Calculated properties

According to r2SCAN linear response, tetragonal As3 La3 Mn4 O4 (space group P4/mmm) (transition: Néel) has a Curie-Weiss temperature by linear response of -2633 K. According to PBE linear response, tetragonal Ga1 Mn2 Si1 Y2 (space group P4mm) (transition: Néel) has a Curie-Weiss temperature by linear response of 535 K.